Calculated properties

acidic Zr–N hydrolysis of Zr(OH)3-NHZr(OH)3 (oxidized Zr nitride surface cluster) with H3O⁺(aq), with 3 extra water molecules treated explicitly, 1 mol L⁻¹ etchant, via hydrolysis | LC-ωPBE-D3(BJ)/SMD//B3LYP-D4 (remark: this method missed its lab check; no saddle was found, so a constrained structure stands in for it; includes the metal's uptake of water; the metal may hold too few waters; forms with a further bridge, which can be much lower, were left out) | Gibbs energy of the transition state relative to the separated reactants (Zr-N breaks, 25 °C): -107.1 kJ/mol
reaction AlH(Me-amd)* → Al(Me-amd)* + H* on Rh(111), Me-amd: N,N'-dimethylacetamidinate | harmonic transition-state theory on rev-vdW-DF2 (remark: this method missed its lab check on barriers) | log10 of the forward rate constant in s⁻¹ (200 °C): 13.0 | log10 of the forward rate constant in s⁻¹ (300 °C): 13.1 | log10 of the forward rate constant in s⁻¹ (400 °C): 13.1 | log10 of the backward rate constant in s⁻¹ (300 °C, per site at unit coverages): 12.9
non-crystalline Al2O3 carrying 7.2 OH per nm² of surface, surface Al atom (bonded to 5 O, and to F of the adsorbate; 3.5 Å below the adsorbate-free surface's top heavy atom) beside intact adsorbed ClF3, adsorbed at a surface density of 0.90 × 10¹⁴ per cm² | r2SCAN on r2SCAN+rVV10 geometries (remark: one small patch, and a learned potential made the glass; the surface is metastable, as it has a lower form; at best metastable, as a reacted form is lower) | Bader charge of Al (ground state): 2.52 e | Bader charge of Al (with the core hole, counting its charge): 3.00 e
dissociation of adsorbed Cp into cyclo[CCHCHCHCH]* and H* on the Co/Si-terminated CoSi(100) surface | rev-vdW-DF2 (remark: the barrier may be too low, as DFT didn't follow the whole path) | C-H distance in the transition state (breaking bond): 1.81 Å | magnitude of the transition state's imaginary frequency (rigid slab): 505 cm-1 | net Bader charge on the adsorbate in the transition state: -1.02 e | zero-point correction to the forward barrier: -0.19 eV
ZnO in P63mc, nitrogen on an oxygen site at an I1-type (0001) stacking fault, q = -1 | PBEsol on r2SCAN geometries (remark: not checked against measurements) | segregation energy (on the site nearest the fault plane, negative if bound, from the side of the polar fault on which the guest's energy is lower): -0.011 eV
In-Ga-Zn oxide (amorphous, 1:3:6 metal atomic ratio), O atom (bonded to 1 Ga and 2 Zn; 3.21 Å from the defect) at an O vacancy holding one H (charge +1; as H on metal; the missing O was bonded to 1 In and 2 Zn; nearest metals Zn at 1.9 Å, In at 2.1 Å, Zn at 2.4 Å, Zn at 3.0 Å and Zn at 3.0 Å) | LAK on r2SCAN geometries (remark: such values missed their lab check; a learned potential made the glass) | quadrupole coupling C_Q of ¹⁷O: 5.74 MHz
amorphous gallium-zinc oxide (2:1 Ga:Zn), Ga atom (bonded to 4 O; 3.68 Å from the defect) at interstitial H (charge -1; as a hydroxyl; nearest metals Zn at 2.6 Å, Zn at 2.6 Å, Zn at 2.6 Å, Zn at 2.7 Å and Zn at 2.7 Å) | r²SCAN (remark: not checked against measurements; a learned potential made the glass; metals trap two of the electrons, and in HSE06 such forms are almost never as stable as charge +1; includes a lasting rearrangement of the glass; without the cell's charged background, about 0.2 eV higher per unit of positive charge; with the core hole its sign may differ) | initial-state Ga 1s binding-energy shift (relative to its element's mean in the defect-free film): -0.25 eV | initial-state Ga 1s binding-energy shift (relative to the same atom without the defect): 0.00 eV
Ti in P63/mmc, N–vacancy complex, N coordinated by 6 Ti, vacancy formation energy included, N from NH3 releasing H2 | PBEsol on rescaled r2SCAN geometries (remark: not checked against measurements; a site further from the vacancy may bind it more) | solution energy (without zero-point energy): -0.61 eV | solution energy (with zero-point energy from r2SCAN): -1.02 eV